DFT results

| formula | space group | case | functional | remark | result |
|---|---|---|---|---|---|
| substitutional Pd on one Al site 1.1 Å below the Al-terminated Al3Ti(110) surface | - | - | rev-vdW-DF2 | - | height of Pd above the clean surface's top atoms -1.15 Å; displacement of Pd from the lattice site 0.04 Å; distance from Pd to the nearest Al 2.68 Å; distance from Pd to the nearest Ti 2.81 Å; Bader charge of Pd -1.67 e; largest displacement of a host atom 0.12 Å |
| monoclinic zirconium(IV) oxide | #14 | magnesium–carbon complex (MgZr–CO), charge +1, spin 1/2, on the O site with 3 Zr at a mean 2.09 Å, about C1 symmetry, nucleus: Zr with 7 O at 2.10 to 2.20 Å, 3.36 Å from the atom with the most spin | r2SCAN on HSE06 geometries | this charge is never the stable one; the isotropic part is numerically unsure by about 3 MHz; the isotropic part lacks core polarization; in a test radical the isotropic part was over 25% off the all-electron value | isotropic ⁹¹Zr hyperfine coupling a -8.49 MHz |